Compound, Space group, Case, Functional, N(E) within ~0.2 eV of EF [states/eV per atom], Average Fermi velocity [10⁵ m/s]
monoclinic ordered AlP₀.₅Sb₀.₅, C2/m, on the lattice of Ga2PSb, DFT (PBEsol), 0.372, 8.879